Calculated properties

| Compound | Space group | Case | Theory | Remark | no-phonon line energy for electron trapping by the defect in charge state 0 [eV] | Reorganization energy for electron capture by the q = 0 defect [eV] | avg. phonon energy (e⁻ capture at q = 0) [meV] | S (Huang–Rhys, lower bound) for e⁻ capture at q = 0 | Classical electron capture barrier for charge state 0 [eV] | PL FWHM (300 K, electron capture, initial charge 0) [eV] |
|---|---|---|---|---|---|---|---|---|---|---|
| cubic boron monoarsenide | F4̄3m | Ni(B) defect | r2SCAN with HSE06 band edges | this method missed its lab check on levels | 0.95 | 0.11 | 69 | 1.6 | 1.60 | 0.22 |